We ran rev-vdW-DF2//r2SCAN+rVV10 on imidazole adsorbed on amorphous Al2O3 surface bearing 7.2 OH groups per nm² (1.11 nm² supercell) (remark: not checked against measurements; one patch of a glass that a learned potential made; the slab has a lower form) and found that its adsorption energy for molecular (undissociated) adsorption, negative if favorable is -1.46 eV.
When the aqueous conversion of [VO(C6H7O7)(OH)(H2O)]⁺ (distorted octahedral, singlet, ligand bound by 1 alcohol O and 2 carboxyl O, protonated at carboxyl O ×3) to [VO(C6H7O7)(OH)(H2O)2]⁺ (octahedral, singlet, ligand bound by 1 alcohol O and 1 carboxyl O, protonated at carboxyl O ×3) (balanced by liquid water; ligand, in any protonation state: citrate) is calculated with ωB97M-V/SMD//B3LYP-D4 with no outer waters (remark: not checked against measurements), the standard Gibbs free energy change at 25 °C is 5.6 kJ/mol.
We ran HSE06 on r2SCAN geometries on an O atom (bonded to 1 In, 1 Ga and 1 Zn; 2.83 Å from the defect) at interstitial H (charge -1; as H on metal; nearest metals Ga at 1.7 Å, Zn at 1.8 Å, Zn at 2.7 Å, Ga at 3.0 Å and Ga at 3.1 Å) in a-In–Ga–Zn–O with cation ratio In:Ga:Zn = 2:2:1 (remark: such values missed their lab check; a learned potential made the glass; usually not the lowest form at this charge) and found that its C_Q(¹⁷O) is 4.88 MHz.
We ran PBEsol ΔSCF on r2SCAN geometries on interstitial F in wurtzite GaN in P63mc (charge -1, atom: F with 6 Ga at 1.98 to 2.56 Å and 6 N at 2.31 to 2.43 Å, part of the defect) (remark: such values missed their lab check, which had only other elements) and found that its F 1s XPS chemical shift vs. F on the N site (q = +2) is -3.31 eV.
We ran ωB97M-V/C-PCM//B3LYP-D4 on the aqueous cleavage of the In-P bond of In(OH)2(H2O)-PH2 (a cluster model of InP) by water (4 further explicit waters, in pure water, hydrolysis) (remark: this method missed its lab check; rough, as its top isn't a saddle; the metal has fewer neighbors than in many solids, so may react far more easily than its film; the metal may hold too few waters; ωB97M-V's barriers on metals are below measured ones) and found that its activation free energy at 25 °C (largest rise from the reactants or any earlier minimum) is 136.4 kJ/mol and its decadic logarithm of the Eyring–Polanyi rate per bond in s⁻¹ at 25 °C in neat water is -11.1.
We ran DFT-LDA on a bilayer of H-WSTe (S-W-Te from the bottom) on MoSe2 in AbA BcB stacking (site order bottom to top, uppercase = anion, coherently strained layers) (remark: not checked against measurements) and found that its distance from the top atomic plane of the lower layer to the bottom atomic plane of the upper layer is 2.896 Å, its ΔV (top vacuum − bottom vacuum) is 1246.7 mV, its frequency of the shearing vibration between rigid layers is 20.1 1/cm and its rigid-layer breathing mode frequency is 29.8 1/cm.
When the P-doped Σ9 (221)[1-10] symmetric tilt grain boundary in bcc Mo (replacing Mo, 1.12 solute atoms per nm²) is calculated with r2SCAN meta-GGA, the nearest-neighbor P-Mo distance (shortest) is 2.35 Å, the QTAIM (Bader) atomic charge of the P solute is -1.14 e and the change in grain boundary normal expansion with respect to the clean boundary is -0.06 Å.
When the reaction N-H* + SiMe3(NMe2) → N-SiMe3* + HNMe2 (first ligand exchange) on β-Si3N4(0001) with 6.0 NH2 and 6.0 NH per nm² (1.50 nm² cell) is calculated with rev-vdW-DF2//r2SCAN+rVV10 (remark: not checked against measurements), the precursor-state adsorption energy before reaction (negative = bound) is -0.46 eV, the energy change on going from the separated reactants to the separated products is -0.32 eV, the energy change from separated reactants to products still adsorbed on the surface is -0.62 eV and the energy needed to release the adsorbed product into the gas phase is 0.30 eV.
We ran r2SCAN+rVV10 on anatase TiO2:La,P (1 La and 1 P at Ti sites, 8-formula-unit cell) (energetically preferred among sampled configurations, mechanically free, P1 structure) (remark: not checked against measurements; the anatase cell is probably only metastable; the anatase cell is partly reconstructed) and found that its shortest lattice parameter is 3.824 Å, its median cell edge length is 3.873 Å, its maximum lattice parameter is 10.255 Å, its cell volume divided by the number of formula units is 37.75 Å³ and its maximum deviation of the atoms from their ideal crystallographic positions is 1.65 Å.
We ran r2SCAN+rVV10 on BMe3 adsorbed on hydroxylated monoclinic HfO2(-111), with 2.3 terminal OH and 2.3 bridging OH per nm² (molecularly adsorbed at 0.76 per nm²) and found that its length of the shortest adsorbate-to-surface C-Hf bond is 2.90 Å, its length of the shortest adsorbate-to-surface H-Hf bond is 2.34 Å, its length of the shortest adsorbate-to-surface B-O bond is 1.64 Å, its largest change in B-C bond length on adsorption is 0.057 Å and its largest change in C-H bond length on adsorption is 0.014 Å.
When gaseous NCl3 (name: nitrogen trichloride) is calculated with ωB97M-V//ωB97X-D3(BJ) (remark: not checked against measurements; spin-contaminated), the vertical electron detachment energy of the strongly stretched anion is 3.62 eV.
We ran RPBE on the Si-rich antiphase boundary on (0 0 1) with displacement vector 1/3[0 0 -1] in C11b MoSi2 (remark: not checked against measurements) and found that its antiphase boundary energy at the chemical potential of elemental Si is 2.220 J m⁻².
When Ta at the Rh/α-Al2O3 coincidence phase boundary, (111) plane of Rh against the Al-terminated (0001) plane of α-Al2O3 (interfacial solute density of one atom per 0.75 nm², 3:1 surface cells in coincidence at 30°, Al2O3 side strained by -2.2% and -2.2%) is calculated with r2SCAN meta-GGA (remark: this method missed its lab check; an idealized interface, with no sites tried inside the Al2O3; the cell's two interfaces act on each other across the thin layer; the host has moments that may be an artifact), the Rice-Wang ΔW_sep per solute, solute retained on the cleaved Rh surface (< 0 embrittling) is -0.07 eV and the change in work of separation per unit area (solute on the Rh fracture surface) is -0.01 J m⁻².
We ran ωB97M-V/C-PCM//B3LYP-D4 with no outer waters on the aqueous equilibrium [SnCl2(H2O)2] + Cl⁻ ⇌ [SnCl3]⁻ + 2 H2O (remark: the same calculation in ωB97M-V/SMD missed its lab check) and found that its log stability constant (log₁₀ K) at 25 °C is 6.6.
When a Zn atom (neighbours O at 1.97, 2.01, 2.05 and 2.06 Å; nearest metal Zn at 2.79 Å; 4.61 Å from the defect) at an O vacancy (charge +1; the missing O was bonded to 1 Ga and 3 Zn; nearest metals Ga at 1.9 Å, Zn at 2.1 Å, Zn at 2.8 Å, Zn at 3.1 Å and Ga at 3.3 Å) in InGaZnO4 (amorphous, quench rate = 3 K/ps) is calculated with HSE06 on r2SCAN geometries (remark: not checked against measurements; a learned potential made the glass; it may ionize in a larger cell; the isotropic part lacks core polarization; this form is never the stable one in HSE06), the A_iso(⁶⁷Zn) is 13.4 MHz, the zinc-67 principal hyperfine parameter A of smallest magnitude is 12.8 MHz, the ⁶⁷Zn HFC tensor principal value of intermediate magnitude is 13.0 MHz and the principal ⁶⁷Zn HFCC (largest in magnitude) is 14.5 MHz.
When the reaction Ti-O + H2 → Ti-H + H-O of one molecule with one Ti-O bond in non-crystalline TiO2 (for one representative 1.92 Å Ti–O bond, attacked Ti coordinated by 6 O, leaving O by 3 Ti, at 97° and 155° to the breaking bond) is calculated with rev-vdW-DF2 on r2SCAN+rVV10 geometries (remark: not checked against measurements; a learned potential made the glass; other bonds change too; the search is unsure in glasses with a metal), the relative energy ΔE of the reactant complex (free gas + empty glass = 0) is 0.70 eV.